First-principles data

Formula; Symmetry; System; Functional; Remark; Result
monoclinic SrCaCdTeO6; Cm; -; r²SCAN; -; mean distance between the cadmium site and the 6 closest atoms 2.269 angstrom
monoclinic barium metaniobate; C2/m; -; r²SCAN; -; "relative permittivity ε_r (electronic contribution, averaged over directions) 3.891; long-wavelength refractive index n_∞ averaged over polarisation directions 1.973"
rhombohedral Pb5Se4Te; R3m; -; AM05; doubtful: it includes the strain energy of another functional's geometry; enthalpy of formation -0.33 eV atom⁻¹
rhombohedral Ba2OsBiO6; R-3; at 1.5 GPa; GGA-PBEsol; not the ground state; lowest ω_opt(Γ) (< 0 if imaginary) 43.82 cm^-1
monoclinic TaSi4C3Ge2; Cm; -; GGA-PBEsol; without LO-TO splitting; ω_max(Γ) 863 cm^-1
orthorhombic Pb3SiGe4; Amm2; -; vdW-DF-cx; -; volume per atom 29.4 Å³/atom
tetragonal GeSi3; P-4m2; -0.75% biaxial strain in the (001) plane; WC; -; "energy difference ΔE with respect to the unstrained lattice 1.209 meV/atom; average in-plane stress (tensile positive) -1.231 GPa"
monoclinic ScPS2; C2/c; -; LAK; -; DOS near E_F (about ±0.2 eV) 0.404 states/eV per atom
trigonal RbCdBiI6; P312; at 3 GPa; r²SCAN; -; "relative permittivity ε_r (electronic contribution, averaged over directions) 4.762; long-wavelength refractive index n_∞ averaged over polarisation directions 2.182; refractive index difference n_e − n_o -0.138"
tetragonal AuIn3Sb2Te2; P-4m2; -; r²SCAN; -; "density ρ 6.285 g/cm³; mean nearest-neighbour distance 2.797 angstrom; unit-cell parameter a 4.609 angstrom; c 12.94 angstrom; mean distance between the gold site and the 4 closest atoms 2.744 angstrom"
cubic Cr7Ge; Pm-3; -; GAM; -; calculated energy band gap 0.00 eV
TaMo2; P4/mmm; -; GGA-PBEsol; without LO-TO splitting; ω_max(Γ) 258 cm^-1
trigonal ZrSnS2Te2; P3m1; -; DFT-LDA; -; DOS near E_F (about ±0.2 eV) 0.265 states/eV per atom
hexagonal Li6AsP; P-6m2; 1 + 1 superlattice; r²SCAN; -; enthalpy of formation -0.83 eV atom⁻¹
tetragonal Ga2GeSe; I-42d; -; HSE; -; "elastic constant C44 43.89 GPa; maximum zone-centre vibrational frequency of the computational cell 297.5 cm^-1; ν (Hill average) 0.248; speed of sound (longitudinal, polycrystalline) 4.574 km/s; transverse sound velocity v_t of the polycrystalline aggregate 2.649 km/s; Debye temperature from elastic constants 303.3 K"
orthorhombic Li2MgI4; Cmmm; -; HSE06+BSE; -; "binding energy E_b of the lowest-energy direct exciton 0.480 eV; lowest bright exciton energy 4.101 eV; n at 589 nm including e–h interaction 2.192"
tetragonal Zr2Ta2Au; I4/mmm; -; PET-OMAD-S (machine-learned potential); -; incompressibility 140 GPa
orthorhombic La2NiSi3; Pmm2; -; r²SCAN; -; "density ρ 5.532 g/cm³; mean nearest-neighbour distance 2.592 angstrom; unit-cell parameter a 4.090 angstrom; lattice parameter b 4.394 angstrom; c 7.028 angstrom; mean distance between the lanthanum site and the 12 closest atoms 3.219 angstrom"
orthorhombic Au2ZnSiS4; Pmn2_1; -; GGA-PBEsol; without LO-TO splitting; ω_max(Γ) 514 cm^-1
rhombohedral Al5N2P2Sb; R3m; +2.25% uniaxial strain along [11-20]; rMGGAC; -; DOS near E_F (about ±0.2 eV) 0.128 states/eV per atom
cubic ErAu5; F-43m; -; SevenNet-0 (machine-learned potential); -; volume per atom 19.9 Å³/atom
rhombohedral ScSnSbTe4; R3m; -; rVV10; -; volume per atom 32.7 Å³/atom
tetragonal ZrCoGe; P4/nmm; -; PBEsol+DMFT; -; "largest persistent d-electron local moment in the paramagnet 0.252 μB; largest instantaneous d-shell moment m_inst 1.431 μB; effective mass enhancement 1.282"
tetragonal YRh2NiB; P4/mmm; -1% uniaxial strain along [100]; DFT-LDA; -; DOS near E_F (about ±0.2 eV) 0.071 states/eV per atom